Calculated properties

Calculations on water-induced Ge–O bond scission in aqueous Ge(OGeH3)2(OH)-OGeH3 (a molecular model of GeO2) (3 further explicit waters, in pure water, associative path) with ωB97M-V/SMD//B3LYP-D4 (remark: this method missed its lab check; the change with temperature is unreliable) yield an effective activation Gibbs energy at 80 °C (maximum rise above the lowest preceding minimum, reactants included) of 78.6 kJ/mol, a log10 of the Eyring rate constant per bond (s⁻¹) in pure water at 80 °C of 1.2, an effective activation Gibbs energy at 160 °C (maximum rise above the lowest preceding minimum, reactants included) of 94.6 kJ/mol and a log10 of the Eyring rate constant per bond (s⁻¹) in pure water at 160 °C of 1.6.